DFT results

At the r2SCAN level, an additional Cl atom in a-WN (in one cell, at the most stable site, with nearby atoms W 2.44, W 2.47, W 2.48, N 2.63, N 2.70, N 2.79, W 3.00 Å away) (remark: a most stable site has a host atom moved to another place, and a lower one may have been missed; a learned potential made the glass) shows a Cl net atomic charge (Bader partitioning) of -0.58 e, an approximate partial atomic volume of chlorine of 9.3 Å³ and a greatest distance moved by a host atom (one of the nitrogen atoms) of 1.75 angstrom.

According to r2SCAN on r2SCAN+rVV10 geometries, a Cl atom (in ClMoO2; bonded to Mo) of the adsorbed product of the step Si-H* + MoO2Cl2 → Si-MoO2Cl* + HCl on hydrogen-passivated Si0.5Ge0.5(100)-2×1 surface (one H on each dimer atom) (coverage 0.82 per nm²) (remark: one random arrangement of the alloy; the product may have lower forms; less sure, as electrons probably drifted into a level that the hole pulls down) has a q_Bader(Cl) with the core hole (hole charge included) of 0.07 e and a number of electrons gained by the adsorbate on core-hole formation from Bader analysis, which overestimates the charge transfer of 0.43.

According to r2SCAN on r2SCAN+rVV10 geometries, a Cl atom (in Cl3Si; bonded to Si; one of 2 alike) of reacted SiCl4 (split into Cl3Si (on Al and N) and Cl (on Al)) on clean (10-10) surface of AlN (coverage 1.08 per nm²) (remark: other products may be lower) has a ground-state partial charge on Cl from Bader analysis of -0.73 e, a q_Bader(Cl) with the core hole (hole charge included) of 0.01 e and a number of electrons gained by the adsorbate on core-hole formation from Bader analysis, which overestimates the charge transfer of 0.18.

At the r2SCAN on r2SCAN+rVV10 geometries level, a Cl atom (bonded to Hf, and to Al of the surface; Cl-Hf 2.59 Å, Cl-surface Al 2.27 Å; one of 2 alike) of intact adsorbed HfCl4 on bare α-Al2O3(0001) (coverage 0.73 per nm²) (remark: at best metastable, as a reacted form is lower) shows a ground-state partial charge on Cl from Bader analysis of -0.74 e, a q_Bader(Cl) with the core hole (hole charge included) of 0.01 e and a number of electrons gained by the adsorbate on core-hole formation from Bader analysis, which overestimates the charge transfer of 0.19.